First-principles data

| Crystal | Case | Method | Remark | Thermochemical threshold Eth(0 K) [eV] |
|---|---|---|---|---|
| process GeOF(g) + e⁻ → GeO(g) + F⁺(g) + 2e⁻ | - | r2SCAN-D4//ωB97X-D3(BJ) | not checked against measurements | 20.37 |
| gas-phase dissociative electron attachment e⁻ + SnMe(NH2)2 → Sn(NH2)2 + CH3⁻ | - | r2SCAN-D4//ωB97X-D3(BJ) | not checked against measurements | 0.95 |
| gas-phase dissociative ionization e⁻ + InMe(hfac) → In(hfac)⁺ + CH3 + 2 e⁻ | hfac: hexafluoroacetylacetonato | PBE0-D3(BJ)//ωB97X-D3(BJ) | not checked against measurements | 9.55 |
| the gas-phase dissociative electron attachment e⁻ + Si(vinyl)F3 → SiF3⁻ + C2H3 | - | r2SCAN-D4//ωB97X-D3(BJ) | not checked against measurements | 2.13 |
| gas-phase dissociative electron attachment e⁻ + SiPhF2 → SiF2⁻ + Ph | - | r2SCAN-D4//ωB97X-D3(BJ) | not checked against measurements | 1.82 |
| gas-phase electron-impact dissociative ionization CaH + e⁻ → Ca⁺ + H + 2e⁻ | - | PBE0-D3(BJ)//ωB97X-D3(BJ) | not checked against measurements | 7.81 |
| electron ionization of gaseous IrBr(CO)₂ with neutral loss of IrBr(CO) to leave CO⁺ and 2 free electrons | - | ωB97M-V//ωB97X-D3(BJ) | not checked against measurements; includes a large, rough spin-orbit shift | 16.45 |
| the gas-phase dissociative electron attachment e⁻ + CH2Br2 → CHBr2⁻ + H | - | ωB97M-V//ωB97X-D3(BJ) | not checked against measurements | 2.44 |
| polar dissociation of an isolated Cr(OH)₂ molecule to Cr(OH)⁺ and OH⁻ by electron impact | - | CCSD(T)//ωB97X-D3(BJ) | not checked against measurements | 10.08 |
| the gas-phase dissociative electron attachment e⁻ + CF3CHFCF3 → CF3CHFCF2⁻ (rearranged) + F | parent molecule: 1,1,1,2,3,3,3-heptafluoropropane | B2GP-PLYP-D3(BJ)//ωB97X-D3(BJ) | not checked against measurements | 2.31 |
| the gas-phase dissociative electron attachment e⁻ + InMe(O2CH) → In(O2CH) + CH3⁻ | - | CCSD(T)//ωB97X-D3(BJ) | not checked against measurements | 0.62 |
| gas-phase ion-pair formation e⁻ + Te(vinyl)Cl → TeCl⁻ + C2H3⁺ + e⁻ | - | B2GP-PLYP-D3(BJ)//ωB97X-D3(BJ) | not checked against measurements | 8.92 |
| electron-impact polar dissociation of Al(OAc) gas to OAc⁻ + Al⁺ | - | ωB97M-V//ωB97X-D3(BJ) | not checked against measurements | 7.94 |
| reaction InFI₂(g) + e⁻ → InI₂⁺(g) + F⁻(g) + e⁻ | - | PBE0-D3(BJ)//ωB97X-D3(BJ) | not checked against measurements | 8.46 |
| gas-phase dissociative ionization e⁻ + Mg(NEt2)(OH) → Mg(NEt2) + OH⁺ + 2 e⁻ | - | B2GP-PLYP-D3(BJ)//ωB97X-D3(BJ) | not checked against measurements | 17.64 |
| gas-phase dissociative electron attachment e⁻ + MoO(acac) → MoO + acac⁻ | acac: acetylacetonato | B2GP-PLYP-D3(BJ)//ωB97X-D3(BJ) | not checked against measurements; a ground state's spin is unsure | 2.53 |